Computed values

Compound & Space group & System & Method & Remark & Result \\
\hline
Ta & Im-3m & interstitial N at the 1/2⟨111⟩ 71° mixed dislocation, Burgers vector 1/2⟨111⟩, line along ⟨111⟩, glide plane (110), one defect per 8.5 Å of line & PBEsol & the same calculation in r2SCAN missed its lab check & defect–dislocation binding energy, positive for attraction 0.33 eV \\
gaseous TiF4(CO)⁻ & - & doublet, in loosely held pieces, anion of: carbonyltetrafluorotitanium & ωB97X-D3(BJ) & - & Hirshfeld charge on Ti 0.47 e; Hirshfeld charge on each F atom -0.35 e; net Hirshfeld spin population at the Ti site 0.91; Hirshfeld spin population on each F atom 0.02 \\